Compound, System, Theory, Remark, Saddle-point energy with respect to the gaseous reactant [eV]
dissociation of adsorbed HCOOH into adsorbed CHOH and O on Rh(211) at an EtCp precoverage of 1.7 nm⁻², 1.78 nm² cell, rev-vdW-DF2, this method missed its lab check on clean surfaces' barriers; any barrier to entering the layer is left out, -0.15
*RuOF₄ → *RuF₄ + *O on Ru(0001) predosed with zinc to 15.7 atoms nm⁻², 1.02 nm² cell, r2SCAN+rVV10//rev-vdW-DF2, "the same calculation in rev-vdW-DF2 missed its lab check on clean surfaces' barriers; the barrier may be far too high, as the path may not begin at the reactant's lowest pose", -3.41
reaction Ir(acac)3* → Ir(CH₃C(O)CC(CH₃)O)(acac)2* + H* on Ir(211) predosed with 5.5 CO per nm², "1.82 nm² cell, acac: acetylacetonate", RPBE//rev-vdW-DF2, any barrier to entering the layer is left out, 3.15
the reaction MoH2Cp2* → MoHCp2* + H* on Mo(110) precovered with 6.8 O per nm², 1.75 nm² cell, RPBE//rev-vdW-DF2, -, -1.30